(100) tetragonal NiFe surface (space group P4/nmm), film thickness 6.1 Å | CHGNet 0.3.0 (machine-learned potential) | surface energy γ 1.76 J/m²